DFT results

Calculations on a neutral N_{i} center in CaAu10Cu2 (P-1) (calculated in a cell of 26 atoms) with r²SCAN+SOC yield a DOS near E_F (about ±0.4 eV) of 0.302 states/eV per atom.
With SCAN, we obtain for Pt2Pd8MgInGe2 (I4/mmm) (remark: doubtful: it includes the strain energy of another functional's geometry) an alloy formation enthalpy from the P4/mmm parent compounds PtPd4InGe and PtPd4MgGe of -1.736 meV per atom.
Calculations on an isolated sheet of B2S2O9 (C2) (N = 3 layers) with DFT (LDA) yield a conduction band minimum below the vacuum level of 1.67 eV.
Calculations on a Ga_{In} center in Lu2Ni2In (P4/mbm) (on 1 of 6 sublattice sites) with DFT (r2SCAN) yield a lattice constant a of 7.217 Å, a unit-cell edge length c of 3.527 Å, an average nearest-neighbor distance at the 14-coordinate dopant site of 3.120 Å and a relative change in volume per atom of -1.029 %.
Calculations on the (010) surface of Hf2Co2Zn (Immm) (10.3 Å film) with HSE12 (remark: doubtful: it includes the strain energy of another functional's geometry) yield an E_surf of 2.09 J m-2.
With HISS, we obtain for a Mn_{Ti} center in TiNb2Al2 (P4/mbm) (on 1 of 6 sublattice sites) (remark: doubtful) a total spin moment m_s of the cell of 2.505 Bohr magnetons.
Calculations on a La_{Sr} center in SrPt4P6 (C2/c) (on 1 of 4 sublattice sites) with hybrid DFT (HSE06) yield a calculated maximum bandgap in the neighbourhood of the Fermi energy of 0.674 eV and a calculated energy separation between the highest filled and lowest empty states of 0.000 eV.
Calculations on a RbIn4I5(100) slab (I4/m) (film 10.9 angstroms in thickness) with DFT (r2SCAN) yield a conduction band minimum below the vacuum level of 2.54 eV.